ordered Ga0.75Al0.25P0.75As0.25 (space group Cm, no. 8), +3% uniaxial strain along [010], other dimensions held
functional: PBEsol
mean distance to the nearest neighbour: 2.380 Å
shortest distance from Ga to its first shell of neighbours: 2.359 Å
longest distance from Ga to its first shell of neighbours: 2.456 Å

wurtzite GaN (space group P63mc), +5.4% shear strain between [0001] and [11-20]
functional: PBE
mean distance to the nearest neighbour: 1.958 Å
shortest distance from N to its first shell of neighbours: 1.958 Å
longest distance from N to its first shell of neighbours: 1.980 Å

Ta3Ge2Si4 (space group Fmm2), on the lattice of W3Ge2Si4
functional: r2SCAN
mean distance to the nearest neighbour: 2.625 Å
mean distance from the Ta site to its 10 nearest neighbours: 2.650 Å

cubic HfO2
functional: PBE
remark: doubtful
mean distance to the nearest neighbour: 2.196 Å
lattice constant a: 5.072 Å
mean distance from the Hf site to its 8 nearest neighbours: 2.196 Å
experiment: a = 5.11 Å (cubic)